Within r2SCAN, sodium-doped SnO with a dopant concentration of 10^17 cm⁻³, grown at 400 °C and anion share 1 (remark: in holes, at the solubility limit) is found to have a log10 of the doping limit per cm³ of 19.58.